Simulation summary

Task: estimate the r²SCAN result for a (001) slab of β′-MoO3.
Answer: adsorption energy E_ads of H at the r2SCAN level -0.76 eV

Task: estimate the r²SCAN result for the (10-10) surface of ReB2-type RuB2 [P63/mmc] (slab: large).
Answer: adsorption energy E_ads of H at the r2SCAN level -0.79 eV, adsorption energy E_ads of S at the r2SCAN level -1.45 eV and hydrogen adsorption energy minus sulfur adsorption energy with the r2SCAN meta-GGA functional 0.66 eV